First-principles data

amorphous In-Ga-Zn-O (In:Ga:Zn = 2:1:1), O atom (bonded to 1 In and 2 Ga; 3.35 Å from the defect) at an O vacancy (charge 0; the missing O was bonded to 2 Ga and 1 Zn; nearest metals Zn at 1.5 Å, Ga at 1.6 Å, Ga at 2.3 Å, Ga at 2.5 Å and Ga at 3.4 Å) | LAK on r²SCAN geometries (remark: such values missed their lab check; a learned potential made the glass) | ¹⁷O NMR quadrupolar coupling parameter C_Q: 3.65 MHz